First-principles data

PBEsol+DMFT run on BaDy2NiO5 [Immm], (100) surface, 5.6 Å film finished: largest persistent d-electron local moment in the paramagnet = 1.869 μ_B, largest equal-time local magnetic moment of any d shell = 1.916 μ_B
PBEsol+DMFT run on MoAlSb [I4mm], (100) surface, 3.4 Å film finished: largest persistent d-electron local moment in the paramagnet = 0.754 μ_B, largest equal-time local magnetic moment of any d shell = 2.008 μ_B, mass enhancement factor = 1.591